The reaction N-H* + Hf(NEtMe)4 → N-Hf(NEtMe)3* + HNEtMe (first ligand exchange) on NH$_2$-functionalized α-cristobalite SiO$_2$(101) with 4.9 groups/nm² (in-plane supercell area 1.63 nm²) was studied in RPBE//r2SCAN+rVV10 (remark: r2SCAN+rVV10 missed its lab check on barriers; the surface is metastable, as it has a lower form), where its activation barrier relative to the adsorbed state equals 1.19 eV, its apparent barrier referenced to separated reactants equals 1.83 eV, its reverse barrier height with respect to the products in their adsorbed state equals 0.41 eV and its maximum uphill energy along the full pathway through desorption, from any state to any later one equals 1.83 eV.
The etch step (*Si)2(*SiH)SiF + HF(g) + H2O(g) → (*Si)(*SiH)SiF2 + *SiH + H2O(g) (HF breaking the Si-Si back bond, with H2O as the proton's relay) on (2×1)-reconstructed Si(100) carrying one H on every dimer atom (1.18 nm² slab cell) was studied in RPBE//r2SCAN+rVV10 (remark: r2SCAN+rVV10 missed its lab check on barriers; a higher saddle may lie on the way; the saddle covers only a later part of the step), where its activation barrier relative to the adsorbed state equals 1.58 eV and its energy of the TS referenced to the separated reactants equals 1.31 eV.